Calculated properties

Au3Nb10RhTa2 in Pmmm
functional: r2SCAN, for the best-conducting or the mean polarisation
energy of the lowest plasmon for the best-conducting or the mean polarisation: 17.43 eV

Ga3Te4 in P-43m
functional: r2SCAN+rVV10, for the best-conducting or the mean polarisation
energy of the lowest plasmon for the best-conducting or the mean polarisation: 1.02 eV

InNi4Sb in Cmcm
functional: r2SCAN+rVV10, for the best-conducting or the mean polarisation
remark: above a zero of ε1 at 0.62 eV that is too damped to count
energy of the lowest plasmon for the best-conducting or the mean polarisation: 15.92 eV

La3Ta2N6 in I4/mmm
functional: r2SCAN, for the best-conducting or the mean polarisation
energy of the lowest plasmon for the best-conducting or the mean polarisation: 1.19 eV

FOTi in P4/mmm
functional: r2SCAN+D4, for the best-conducting or the mean polarisation
energy of the lowest plasmon for the best-conducting or the mean polarisation: 3.00 eV

BiCaPd in Pnma
functional: r2SCAN+rVV10, for the best-conducting or the mean polarisation
remark: above a zero of ε1 at 1.60 eV that is too damped to count
energy of the lowest plasmon for the best-conducting or the mean polarisation: 11.60 eV

Co6Fe in C2/m
functional: r2SCAN, for the best-conducting or the mean polarisation
remark: above a zero of ε1 at 2.07 eV that is too damped to count
energy of the lowest plasmon for the best-conducting or the mean polarisation: 15.39 eV

BaCu9Ge4 in I4/mcm
functional: r2SCAN, for the best-conducting or the mean polarisation
remark: above a zero of ε1 at 0.47 eV that is too damped to count
energy of the lowest plasmon for the best-conducting or the mean polarisation: 14.85 eV

Ni2Zn2Ge in P-3m1, wavelength: 555, thickness: 200
functional: PBEsol, for the best-conducting or the mean polarisation
remark: above a zero of ε1 at 2.41 eV that is too damped to count
energy of the lowest plasmon for the best-conducting or the mean polarisation: 14.43 eV

As4BaPd8 in I4/m
functional: r2SCAN, for the best-conducting or the mean polarisation
remark: above a zero of ε1 at 2.85 eV that is too damped to count
energy of the lowest plasmon for the best-conducting or the mean polarisation: 20.80 eV

Ba3Ge2N2 in P2_1/m
functional: r2SCAN+rVV10, for the best-conducting or the mean polarisation
remark: above a zero of ε1 at 1.06 eV that is too damped to count
energy of the lowest plasmon for the best-conducting or the mean polarisation: 10.55 eV

AuLi2Sn in F-43m, wavelength: 633, thickness: 10
functional: PBEsol, for the best-conducting or the mean polarisation
energy of the lowest plasmon for the best-conducting or the mean polarisation: 2.12 eV

D019 AlTi3
functional: r2SCAN, for the best-conducting or the mean polarisation
remark: above a zero of ε1 at 1.59 eV that is too damped to count
energy of the lowest plasmon for the best-conducting or the mean polarisation: 6.03 eV

O13V6 in C2/m
functional: r2SCAN, for the best-conducting or the mean polarisation
remark: above a zero of ε1 at 0.75 eV that is too damped to count
energy of the lowest plasmon for the best-conducting or the mean polarisation: 10.10 eV

Ge2MgTm2 in P4/mbm
functional: r2SCAN, for the best-conducting or the mean polarisation
remark: above a zero of ε1 at 0.79 eV that is too damped to count
energy of the lowest plasmon for the best-conducting or the mean polarisation: 15.22 eV

Au3BaSn4 in P4/mmm
functional: r2SCAN, for the best-conducting or the mean polarisation
energy of the lowest plasmon for the best-conducting or the mean polarisation: 11.70 eV

Ni2Sn2Sr in P4/nmm
functional: r2SCAN+rVV10, for the best-conducting or the mean polarisation
remark: above a zero of ε1 at 3.20 eV that is too damped to count
energy of the lowest plasmon for the best-conducting or the mean polarisation: 12.70 eV

AsCuTe in Pnma
functional: r2SCAN+rVV10, for the best-conducting or the mean polarisation
remark: above a zero of ε1 at 0.35 eV that is too damped to count
energy of the lowest plasmon for the best-conducting or the mean polarisation: 16.44 eV

LuMnSi in Pnma
functional: r2SCAN, for the best-conducting or the mean polarisation
remark: above a zero of ε1 at 0.33 eV that is too damped to count
energy of the lowest plasmon for the best-conducting or the mean polarisation: 16.58 eV

BiFe2O in I4_1/amd
functional: r2SCAN, for the best-conducting or the mean polarisation
remark: above a zero of ε1 at 0.74 eV that is too damped to count
energy of the lowest plasmon for the best-conducting or the mean polarisation: 13.07 eV

ordered Ta0.3Nb0.7 in C2/m
functional: r2SCAN, for the best-conducting or the mean polarisation
remark: above a zero of ε1 at 2.06 eV that is too damped to count
energy of the lowest plasmon for the best-conducting or the mean polarisation: 13.61 eV

A15 Nb3Sn in Pm-3n
functional: r2SCAN, for the best-conducting or the mean polarisation
remark: above a zero of ε1 at 0.97 eV that is too damped to count
energy of the lowest plasmon for the best-conducting or the mean polarisation: 20.12 eV

CuV in P4/nmm
functional: r2SCAN, for the best-conducting or the mean polarisation
remark: above a zero of ε1 at 0.78 eV that is too damped to count
energy of the lowest plasmon for the best-conducting or the mean polarisation: 14.67 eV

Pd12W in Im-3
functional: r2SCAN, for the best-conducting or the mean polarisation
remark: above a zero of ε1 at 1.54 eV that is too damped to count
energy of the lowest plasmon for the best-conducting or the mean polarisation: 9.47 eV